| Crystal | Space group | Theory | Lowest optical phonon at the zone centre (negative if imaginary) [cm⁻¹] | Mean electronic relative permittivity | Long-wavelength refractive index (mean over directions) |
|---|---|---|---|---|---|
| RbB3S5 | P1 | DFT (PBEsol) | 61.03 | 4.280 | 2.069 |